With r2SCAN, we obtain for N at a vacancy of Pd near Pd on Al's site in Pd2Al3 (P-3m1) (replacing a single Al atom at Wyckoff position 2d) a distance from the N defect atom to the nearest Pd site of the perfect lattice of 1.37 Å.

With transition-state theory on rev-vdW-DF2 on r2SCAN+rVV10 geometries, we obtain for one H2O molecule in amorphous phase of Nb2O5 (remark: not checked against measurements; a learned potential made the glass; for the intact gas, which may also react with the glass; uncertain by an order of magnitude or more; a real film may be far more permeable; in some cells one of the path's saddles is unconfirmed, so the barrier may be too low, or a lower path may be missing, or what the saddle joins is unconfirmed, or the barrier is only a lower bound for its path, or the energy may include a settling of the glass) a log10 permeability in mol/(m s Pa) at 200 °C (dilute-gas limit, median of 5 cells) of -19.0 and a log10 permeability in mol/(m s Pa) at 400 °C (dilute-gas limit, median of 5 cells) of -18.0.

With r2SCAN+rVV10 on rev-vdW-DF2 geometries, we obtain for an ordered monolayer of the carboxylic acid C19H38O2 (R-COOH → RCOO* + ½ H2, R = octadecyl) on clean Al(111) single-crystal surface (surface density 4.84 molecules per nm², 1 in each cell) (remark: not checked against measurements; a thicker slab binds a little more weakly) a monolayer formation energy per molecule from the uncoated substrate and the vapor (negative values favorable) of -3.21 eV.

Calculations on Ga on Ge's site next to a vacancy of Ge in diamond-cubic Ge (Fd-3m) (at the measured lattice, charge -2, spin 1/2, about Cs symmetry, nucleus: Ge with 3 Ge at 2.49 to 2.52 Å, with the most spin, mean of 2 alike) with r2SCAN on HSE06 geometries (remark: probably depends on the cell's size; sensitive to the k-mesh; the isotropic part lacks core polarization) yield a ⁷³Ge Fermi contact hyperfine interaction of -143 MHz and a ⁷³Ge dipolar hyperfine constant T (A∥ = a_iso + 2T) of -6.53 MHz.

With r2SCAN, we obtain for the yttrium–yttrium complex (Y_Al–Y_Al) in α-aluminum(III) oxide (in the q = 0 charge state) (remark: such values missed their lab check) an initial-state O 1s core-level shift ΔEB with respect to the perfect crystal for the atom at 3.3 Å from the defect centre of -0.28 eV, an initial-state O 1s core-level shift ΔEB with respect to the perfect crystal for the atom at 3.5 Å from the defect centre of -0.30 eV, an initial-state O 1s core-level shift ΔEB with respect to the perfect crystal for the atom at 3.6 Å from the defect centre of -0.28 eV, an initial-state O 1s core-level shift ΔEB with respect to the perfect crystal for the atom at 3.7 Å from the defect centre of 0.32 eV and an initial-state O 1s core-level shift ΔEB with respect to the perfect crystal for the atom at 4.0 Å from the defect centre of -0.29 eV.

With r2SCAN on r2SCAN+rVV10 geometries, we obtain for an F atom (in F3S, which has no bond to the surface; bonded to S; F-S 1.57 Å; one of 2 alike) of reacted SF6 (split into F3S (with no bond to the surface) and 3 × F (on Ga)) on bare (110) face of GaAs (adsorbed at an areal density of 0.74/nm²) (remark: other products may be lower) a Bader charge on F in the ground state of -0.67 e.

Calculations on the reaction O-H* + B(OMe)3 → O-B(OMe)2* + MeOH (first ligand exchange) on hydroxylated α-cristobalite SiO2(101) (single silanols, 4.9 OH/nm²) (simulation cell of area 1.63 nm²) with r2SCAN+rVV10 yield a ZPE correction to the activation energy relative to the adsorbed state of -0.13 eV, a ZPE correction to the TS energy (relative to separated reactants) of -0.14 eV, a ZPE correction to the pre-reaction adsorption energy of -0.01 eV and a ΔZPVE from isolated reactants to isolated products of -0.05 eV.

With r2SCAN+rVV10, we obtain for the reaction B-C + CH3OH → B-OCH3 + H-C of one molecule with one B-C bond in a-SiBCN containing 8 at.% H (Si28B24N54C8H10 cell) (single site selected for low ETS, d(B–C) = 1.65 Å, attacked B bonded to 2 N + 1 C, leaving C to 3 B + 1 Si at θ = 103°, 113°, 117° from this bond) (remark: this method missed its lab check on reaction energies; the glass is a bond-switching model; this glass's gap and easiest reactions may be those of defects) an energy change on reaction, starting from the free gas and the gas-free glass (negative when favoured) of -1.20 eV.

With HSE06 ΔSCF on r2SCAN+rVV10 geometries, we obtain for a Ga atom (in C2H6GaO3; bonded to O and C, and to 2 O of the surface) of the adsorbed product of the step O-GaMe2* + O3 → O-GaMe(OOOMe)* (earlier: GaMe3 binds at O-H and loses Me as CH4) on hydroxylated β-Ga2O3(010), with 5.8 terminal OH and 5.8 bridging OH per nm² (coverage 0.73 per nm²) (remark: its lab check passed, but had no case like this; its calibration, in a metal, may not carry over; the product may have lower forms) an EB(Ga 2p3/2) (adsorbate-free surface E_vac = 0, calibrated to one experimental line) of 1123.10 eV.

With HSE06, we obtain for an iron-on-hafnium substitution in zircon-type hafnium(IV) silicate (charge 0, spin 3, about C1 symmetry, nucleus: Fe with 6 O at 1.99 to 2.14 Å, part of the defect and with the most spin) (remark: the ground state is unsure) a local spin population from Voronoi analysis of 4.360 electrons, a net s-electron spin within the atom's projector augmented-wave sphere of 0.013 electrons, a local p-channel spin population (PAW-sphere projection) of 0.015 electrons and a Nd↑ − Nd↓ in the atom's PAW sphere of 4.286 electrons.

Calculations on one B atom captured by the Ru monovacancy in Ru2Al3 (I4/mmm) (4 Ru and 1 Al around B, with one Al hop giving V_Al + Al_Ru) with PBEsol on rescaled r2SCAN geometries (remark: not checked against measurements) yield a binding energy of interstitial boron to the vacancy excluding ZPE (positive for attraction) of 1.23 eV and a B–vacancy binding energy (relative to interstitial B, positive for attraction, with r2SCAN ZPE correction) of 1.26 eV.

With ωB97M-V/SMD//B3LYP-D4, we obtain for the transition state in the aqueous cleavage of the Nb-N bond of NbO(OH)2-NHNbO(OH)2 (a cluster model of the oxidised surface of a nitride of Nb) by OH⁻ (3 further explicit waters, etchant at 1 mol/L, hydrolysis; at this point: Nb-N breaks) a Nb-N Wiberg bond order (bond to the leaving group) of 0.07.

With r2SCAN + T-matrix and Boltzmann transport, we obtain for Ta on In's site in wurtzite InN (P63mc) (charge +2, no free-carrier scattering, 1e20 defects/cm³, averaged over directions) (remark: this method missed its lab check on dopants that give free carriers) a lattice thermal conductivity at room temperature with defect scattering from the mass difference only of 82.5 W/(m K).

With HSE06 ΔSCF on r2SCAN+rVV10 geometries, we obtain for a Si atom (bonded to 4 Cl) of intact adsorbed SiCl4 on a-HfO2 (6.7 F/nm²) (adsorbed at an areal density of 0.84/nm²) (remark: its lab check passed, but had no case like this; one small patch, and a learned potential made the glass; the surface is metastable, as it has a lower form; at best metastable, as a reacted form is lower) an EB(Si 2p3/2) (adsorbate-free surface E_vac = 0, calibrated to one experimental line) of 110.17 eV.

Calculations on interstitial Au at the Frank partial of interstitial type in Si (Fd-3m) (Burgers vector 1/3⟨111⟩, line along ⟨110⟩, fault plane (111), core structure: 5/7 ring, with every atom fourfold, one defect per 15.4 Å of line) with HSE06 on r2SCAN geometries (remark: the same calculation in r2SCAN missed its lab check) yield a segregation energy to the dislocation with EF at VBM + 0.19 eV, sign chosen so that positive means attraction of 1.98 eV and a segregation energy to the dislocation with EF at VBM + 0.8 eV, sign chosen so that positive means attraction of 2.20 eV.

With r2SCAN+rVV10, we obtain for an orthorhombic (Pca2_1) ZrO2(001) ferroelectric capacitor with Mo(110) electrodes at zero bias (8 cation planes thick, bcc Mo strained to fit the film, abrupt single-domain model, polarization counted from cubic fluorite, with 1/2 O added for each outermost cation at its top interface, polarized away from the top interface, planes counted from the interface that the polarization points away from) (remark: not checked against measurements) an out-of-plane polar cation–anion displacement δz in cation plane 7 of 0.30 Å.

Calculations on an O atom (bonded to 3 In and 1 Zn at 2.00 to 2.32 Å) in amorphous In-Ga-Zn oxide (In:Ga:Zn = 5:1:3) (defect-free, quenched sample 6) with r2SCAN with semicore states (remark: such values missed their lab check; a learned potential made the glass) yield an electric quadrupole coupling constant C_Q of the O-17 nucleus of 1.92 MHz.

Calculations on a carbon interstitial defect in baddeleyite (zirconium(IV) oxide) (μ_tot(q = +4) = 0 μB, μ_tot(q = +3) = 1 μB, q = +4 in a metastable atomic configuration) with HSE06 (remark: one charge is never the lowest (negative U); such energies were too low in their lab check) yield a photon energy of vertical emission on electron capture at charge +4, if radiative of 0.67 eV and an E_opt (vertical), electron photoionization to the conduction band from charge +3 of 4.66 eV.

Calculations on H at an interstitial site in amorphous In-Si-Zn oxide (In:Si:Zn = 3:1:2 at. ratio) (structure 3, 145 atoms per cell) with HSE06 (relaxed in HSE06) + transition-state theory with r2SCAN prefactors (remark: a learned potential made the glass; the activation energy is too high, to judge by measurements on In-Ga-Zn oxides) yield an Ea(D) of the defect (q = +1, 100–400 °C) of 1.13 eV and a common logarithm of the pre-exponential diffusion constant D₀ in cm² s⁻¹, charge state +1, 100 to 400 °C of -1.8.

Calculations on the ligand transfer F* + SiCl(CH3)3 → Cl* + SiF(CH3)3, which hands Cl to a top Zn atom (originally bonded to 5 F) on ZnF2(110) (1.65 nm² cell) with HSE06-D3(BJ)//r2SCAN+rVV10 (remark: r2SCAN+rVV10 missed its lab check on barriers; a more strongly bound state lies off this path) yield a highest overall barrier between any state and a later state, with the desorption step counted of 0.92 eV.

With G0W0@ωB97X-D3(BJ)//ωB97X-D3(BJ), we obtain for gaseous SiMe2(NMe2)2 (name: bis(dimethylamino)dimethylsilane) (remark: not checked against measurements) a binding energy of occupied level 13 counted down from the HOMO, degenerate levels counted once of 20.1 eV, a binding energy of occupied level 14 counted down from the HOMO, degenerate levels counted once of 20.5 eV, a binding energy of occupied level 15 counted down from the HOMO, degenerate levels counted once of 21.9 eV, a binding energy of occupied level 16 counted down from the HOMO, degenerate levels counted once of 22.7 eV and a binding energy of occupied level 17 counted down from the HOMO, degenerate levels counted once of 27.4 eV.

With ωB97X-D3(BJ), we obtain for the gas-phase reaction RhF6 + HCOOH → Rh(HCOO)F5 + HF a transition-state entropy at 298 K and 1 bar (relative to the separated reactants, quartet path, step 2 of 3) of -134.5 J/(mol K) and a zero-point contribution to the transition-state enthalpy (relative to the separated reactants, quartet path, step 2 of 3) of 0.5 kJ/mol.

Calculations on the gas-phase abstraction GeH4 + CF3 → GeH3 + CHF3 with ωB97X-D3(BJ) yield a S(TS) − S(separated reactants) at 298 K and 1 bar on the doublet spin surface of -116.1 J/(mol K) and a ZPE correction to the doublet barrier height measured from the isolated reactants of -4.7 kJ mol⁻¹.

Calculations on Pd migration by the interstitial mechanism in Nb4N3 (I4/mmm) with RPBE on r2SCAN geometries (remark: not checked against measurements) yield an in-plane migration barrier, (001) plane of 3.00 eV, an upper bound on the migration barrier for three-dimensional diffusion of 3.72 eV and a highest saddle-point energy along the Pd diffusion path relative to bulk Pd of 6.92 eV.